LDA gives ZnBiCl (space group Cmcm) a softest optical mode frequency at q = 0 (negative if unstable) of 24.75 cm^-1. HISS+SOC gives Cs2KRbAu2P2 (space group Pm) (at 8 GPa) a softest optical mode frequency at q = 0 (negative if unstable) of 55.52 cm^-1. PET-OMat-S (machine-learned potential) predicts that TiCoCuIn (space group No. 216) has a softest optical mode frequency at q = 0 (negative if unstable) of 124.3 cm^-1. HSE06 gives LiAgB2Se4 (space group I-4) a softest optical mode frequency at q = 0 (negative if unstable) of 59.58 cm^-1. MACE-MPA-0 (machine-learned potential) gives YAg (space group No. 194) a softest optical mode frequency at q = 0 (negative if unstable) of 82.82 cm^-1. r2SCAN gives gamma-dinickel orthosilicate (ε_biax = -0.8% in the (110) plane) a softest optical mode frequency at q = 0 (negative if unstable) of 167.7 cm^-1. PBEsol predicts that In₂Ga₃As₄Sb (space group No. 160) (ε_biax = -2% in the (0001) plane) has a softest optical mode frequency at q = 0 (negative if unstable) of 25.19 cm^-1. MACE-MPA-0 (machine-learned potential) predicts that ZnWF6 (space group P312) has a softest optical mode frequency at q = 0 (negative if unstable) of 97.37 cm^-1. r2SCAN gives cadmium monosulfide (space group No. 160) (ε_biax = +0.75% in the (0001) plane) a softest optical mode frequency at q = 0 (negative if unstable) of 30.07 cm^-1. PBEsol gives Na₂Pd₃O₄ (space group No. 71) a softest optical mode frequency at q = 0 (negative if unstable) of 75.86 cm^-1. r2SCAN+D4 predicts that KCuCl2 (space group I-42d) (+1.5% biaxial strain in the (001) plane) has a softest optical mode frequency at q = 0 (negative if unstable) of 50.33 cm^-1, an average high-frequency dielectric constant of 3.165 and a polarization-averaged long-wavelength refractive index of 1.779. GFN1-xTB (tight binding) gives InAl₅P₆ (space group No. 21) a softest optical mode frequency at q = 0 (negative if unstable) of 77.80 cm^-1.